| Crystal | Space group | System | Theory | Remark | Result |
|---|---|---|---|---|---|
| baddeleyite-type hafnium(IV) oxide | - | Ag(i), spin magnetic moments of 1 and 0 μB in charge states 0 and -1, respectively | r2SCAN meta-GGA | one charge is never the lowest (negative U); such values missed their lab check | relaxation energy (charge 0, from the geometry of charge -1) 1.34 eV; Huang Rhys factor (charge 0, from the geometry of charge -1) 54; effective phonon energy (charge 0, along the 0/-1 configuration coordinate) 21 meV; relaxation energy (charge -1, from the geometry of charge 0) 0.95 eV; Huang Rhys factor (charge -1, from the geometry of charge 0) 38; effective phonon energy (charge -1, along the 0/-1 configuration coordinate) 19 meV |
| bixbyite In2O3 | Ia-3 | Mo on In's site, on the In site with 6 O neighbours at a mean 2.19 Å, net spin 0 μB at charge +3 and 1 μB at charge +2 | HSE06 hybrid DFT | such values missed their lab check | relaxation energy (charge +3, from the geometry of charge +2) 0.88 eV; Huang Rhys factor (charge +3, from the geometry of charge +2) 19; effective phonon energy (charge +3, along the +3/+2 configuration coordinate) 42 meV; relaxation energy (charge +2, from the geometry of charge +3) 0.91 eV; Huang Rhys factor (charge +2, from the geometry of charge +3) 20; effective phonon energy (charge +2, along the +3/+2 configuration coordinate) 40 meV |